Simulation summary

formula, space group, system, functional, remark, result
interstitial O atom close to the interface between SiO2 and 4H-SiC(11-20), -, "1.1 Å into the 4H-SiC from interface 2, bonded to 2 Si at charge 0, bonded to 2 Si at charge -2", r2SCAN, one site in one model; its rebonding leaves an atom further out short of a bond; the defect moves or rebonds away from this site; not converged with the cell's size; its depth differs with its charge; the same calculation in HSE06 missed its lab check, "disproportionation energy U_eff for 2 D^q → D^(q+1) + D^(q−1), q = -1 0.81 eV"
monoclinic HfO2(-111) fluorinated to 18.3 F atoms/nm², -, "surface F atom (bonded to Hf, and to Hf of the adsorbate; level with the adsorbate-free surface's top heavy atom; one of 2 alike) beside intact adsorbed HfI4, adsorbate coverage of 0.76 per nm²", r2SCAN on r2SCAN+rVV10 geometries, "the surface is metastable, as it has a lower form; at best metastable, as a reacted form is lower; a bond of the surface opens", "F Bader charge (ground state) -0.74 e; final-state partial charge on F from Bader analysis, including the charge of the core hole -0.02 e; spread of initial-state F 1s binding-energy shifts over like sites (maximum minus minimum) 0.10 eV"
chlorine-covered rutile TiO2(110) with 2.6 on-top and 2.6 bridge-site Cl atoms per nm², -, "etch step *TiCl + HF(g) → *TiCl-F + H (on 1 O) (HF splitting its H-F bond), cell area 1.15 nm²", r2SCAN+rVV10, includes the strain of a crowded layer; sensitive to the slab's thickness; the saddle covers only a later part of the step; the saddle may be that of another motion, zero-point vibrational energy correction to the barrier from the adsorbed state 0.01 eV; ΔZPE‡ (separated reactants → TS) 0.07 eV
interstitial O at the asymmetric 61.9° grain boundary (1 -5 5)/(-7 -1 1) (Σ17) in fluorite CoSi2, -, "site ranked 70 of 77 from the most stable by a learned potential, 0.99 solute atoms per nm²", PBEsol, not checked against measurements; may depend on the cell's size, segregation energy relative to the most stable site in bulk CoSi2 (negative if bound) 0.82 eV
the aqueous cleavage of the Si-N bond of Si(NHSiH3)2F-NHSiH3 (a cluster model of silicon nitride) by H3PO4 with H3O⁺, -, "3 further explicit waters, etchant at 1 mol/L, its parts already together, associative path", B3LYP-D4/C-PCM, this method missed its lab check; ωB97M-V's Si-N barriers are far below those from measured etch rates, Gibbs free energy at 25 °C of the upper point relative to the lower point (points taken from the ωB97M-V barrier) 29.9 kJ mol⁻¹
non-crystalline Ga2O3, -, "O atom (bonded to 3 Ga; 3.84 Å from the defect) at an O vacancy holding two H (charge 0; as two H on metals; the missing O was bonded to 3 Ga; nearest metals Ga at 1.9 Å, Ga at 2.2 Å, Ga at 2.6 Å, Ga at 2.7 Å and Ga at 2.9 Å)", r2SCAN, such values missed their lab check; a learned potential made the glass, oxygen-17 quadrupolar coupling C_Q 5.34 MHz; quadrupolar asymmetry 0.17
hydroxyl-covered wurtzite-type ZnO(0001) bearing 5.6 bridge-bonded OH groups per square nanometer, -, "surface O atom (bonded to H and Zn, and to Zn of the adsorbate; donating an H bond to O; 0.6 Å above the adsorbate-free surface's top heavy atom; one of 2 alike) beside reacted ZnEt2 (split into C2H5Zn (on O) and C2H5 (on Zn)), adsorbate coverage of 0.92 per nm²", r2SCAN+rVV10, the slab has an unscreened polarization field; other products may be lower, d(O–H) 0.97 angstrom; d(O–Zn) 1.96 angstrom; bond length between surface O and adsorbate Zn 1.89 angstrom; H···O distance of the donated hydrogen bond 1.97 angstrom
AlEt3 adsorbed on a free monolayer of WS2, -, "coverage 0.72 × 10¹⁴ cm⁻², molecular state", r2SCAN+rVV10, -, nearest nonbonded approach of adsorbate Al to surface S 3.02 angstrom
Si (elemental silicon), -, "Pt_Si-Te_Si complex, total magnetic moment 0 μB for q = +2 and 1 μB for q = +1", DD-r2SCAN, "such barriers missed their lab check, and real ones can be far lower", "Marcus barrier for conduction-band electron capture by the +2 charge state 1.22 eV; ΔE_b for hole capture, q = +1 (classical, from potential energy curves along the configuration coordinate) 0.02 eV; hole capture barrier from Marcus theory (initial charge state +1) 0.02 eV"
α-cristobalite-type SiO2(101) with a surface chlorine concentration of 4.9 × 10¹⁸ atoms m⁻², -, "C atom (in C2H6Al; bonded to 3 H and Al; one of 2 alike) of reacted AlMe3 (split into C2H6AlCl (with Cl from the slab, with no bond to the surface) and CH3 (on Si)), adsorbate coverage of 0.61 per nm²", r2SCAN ΔSCF on r2SCAN+rVV10 geometries, "its lab check passed, but had no case like this; other products may be lower", "E_B(C 1s) (adsorbate-free surface E_vac = 0, calibrated to one experimental line) 289.02 eV"
Cd-site-doped CdTe (F-43m) with 2.3×10²⁰ In atoms per cm³ (1.56% of that sublattice), -, "periodic neutral dopants, pristine r2SCAN+rVV10 cell", r2SCAN, not checked against measurements, mean lattice strain Δa/a on cell relaxation 0.114 %; dopant lattice expansion coefficient β = (Δa/a)/N 5.06 Å^3; calculated lattice-strain component of ΔE_g upon doping -0.011 eV
"zinc-blende-type Zn0.67Mg0.33O alloyed with Ge, with cation-site fractions of 4.17% Ge and 4.17% compensating vacancies", -, "zero pressure, one Zn28Mg16Ge2O48 SQS", r2SCAN+rVV10, -, ECN(O) 3.7; mean bond length at O sites 1.945 angstrom
(2×1)-reconstructed Ge(100) surface with each dimer atom capped by one H, -, "surface Ge atom (bonded to 3 Ge, and to Zr of the adsorbate; 0.2 Å above the adsorbate-free surface's top heavy atom) beside the adsorbed product of the step Ge-H* + Zr(NMe2)4 → Ge-Zr(NMe2)3* + HNMe2, adsorbate coverage of 0.78 per nm²", r2SCAN+rVV10, the product may have lower forms, length of the shortest germanium–germanium bond 2.48 angstrom; maximum bond distance r_max(Ge–Ge) 2.54 angstrom; bond length between surface Ge and adsorbate Zr 2.83 angstrom
alpha-aluminium oxide, R-3c, "Zr_Al-Zr_Al complex, charge -1, spin 1/2, about Ci symmetry, nucleus: Al with 6 O at 1.83 to 2.11 Å, 2.77 Å from the atom with the most spin, mean of 2 alike", HSE06, the isotropic part lacks core polarization, principal ²⁷Al hyperfine coupling of smallest magnitude 4.23 MHz; ²⁷Al principal hyperfine constant A_ii (middle in magnitude) 4.85 MHz; largest-magnitude principal value of the ²⁷Al hyperfine tensor 6.67 MHz
NiCp2 adsorbed on bare monoclinic ZrO2(-111), -, "coverage 0.75 × 10¹⁴ cm⁻², molecular state", rev-vdW-DF2//r2SCAN+rVV10, not checked against measurements, "E_slab+ads − E_slab − E_ads,free -0.83 eV"
atomic Si adsorbed on Co/Si-terminated CoSi(100) precovered with 13.7 Si per nm², -, A = 1.17 nm², optB88-vdW//rev-vdW-DF2, the same calculation in rev-vdW-DF2 missed its lab check on clean surfaces; the surface itself rearranges, "E_f (vs. SiH4(g), H2(g)) 0.23 eV; weakening of adsorption relative to the clean surface (positive if weaker) 0.38 eV"
amorphous phase of In-Ga-Zn-O with 5:1:3 cation stoichiometry, -, "O atom (bonded to 1 In, 1 Ga and 1 Zn; 2.66 Å from the defect) at an O vacancy (charge 0; the missing O was bonded to 2 In, 1 Ga and 1 Zn; nearest metals In at 1.7 Å, In at 1.9 Å, Zn at 2.6 Å, Ga at 3.2 Å and Ga at 3.3 Å)", r2SCAN, not checked against measurements; a learned potential made the glass; with the core hole its sign may differ, "initial-state O 1s core-level binding energy shift relative to the O average in the defect-free film 0.57 eV; O 1s binding energy shift in the initial-state approximation, relative to the same atom without the defect 0.24 eV"
NO adsorbed on Ru(0001) precovered with 1.3 dmpd per nm², -, "1.59 nm² cell, dmpd: 2,4-dimethylpentadienyl", optB88-vdW//rev-vdW-DF2, the same calculation in rev-vdW-DF2 missed its lab check on clean surfaces; the clean surface's cell may differ in width, weakening of adsorption relative to the clean surface (positive if weaker) -0.20 eV
the reactant complex of the gas-phase silylation YCl3 + SiHCl3 → Y(SiCl3)Cl2 + HCl, -, singlet, r2SCAN-D4//ωB97X-D3(BJ), not checked against measurements, relative enthalpy ΔH at 298 K (isolated reactants taken as zero) -56.6 kJ mol⁻¹
amorphous In-Ga-Zn oxide (In:Ga:Zn = 1:3:2), -, "Zn atom (bonded to 4 O; to 3 O without the defect; 3.50 Å from the defect) at an O vacancy with one H 2.2 Å away (charge -1; as H on metal; the missing O was bonded to 3 Ga; the metals nearest to the vacant site are Ga at 1.6 Å, Ga at 1.6 Å, Ga at 2.5 Å, Ga at 3.2 Å and Ga at 3.3 Å)", HSE06 on r2SCAN geometries, "such values missed their lab check; a learned potential made the glass; metals trap two of the electrons, and in HSE06 such forms are almost never as stable as charge +1", ⁶⁷Zn C_Q 28.6 MHz
gaseous AlMe2(AsH3), -, name: (arsine)dimethylaluminium, CCSD(T)//ωB97X-D3(BJ), not checked against measurements, "electron affinity (adiabatic, anion in loosely held pieces) 0.83 eV; vertical electron detachment energy of the weakly bound anionic fragment complex 1.33 eV"
InGaZnO4 (indium gallium zinc oxide), P2/m, "Sn_Ga-V_In complex, with an ordered cation distribution, In sublattice site surrounded by 6 O at 2.19 Å on average, net spin moment 2 μB when the charge is +2 and 1 μB when it is +1", HSE06, the same atoms are lower as another defect, configuration-coordinate difference ΔQ between the q = +2 and q = +1 equilibrium geometries 2.96 amu^½ Å; largest atomic displacement between the +2 and +1 charge states 0.19 angstrom
polar orthorhombic Hf0.5Zr0.5O2 (space group 29) with cation-site Sr at 3.12% and compensating O vacancies on 1.56% of the O sublattice, -, "(111) film, 0% biaxial strain, Zr16Hf15SrO63 SQS cell, homogeneous polarization switching with polar and spacer layers interchanged", LDA, the same calculation in r2SCAN+rVV10 missed its lab check; real films switch at far lower fields, "intrinsic coercive field from the maximum slope of the switching path, forward 10.5 MV/cm; homogeneous-switching coercive field from the path's steepest slope, backward 9.5 MV/cm"
O_i near the a-Al2O3/bixbyite In2O3(001) interface, -, "in a-Al2O3 2.7 Å from interface 2, nearest neighbours 1 Al + 1 In + 1 O when q = +2, 2 Al + 2 In when q = -2", HSE06, one site in one model; the defect moves or rebonds away from this site; its depth differs with its charge; this method missed its lab check, "a_iso (17O, atom with the most spin, q = -1) -54.6 MHz"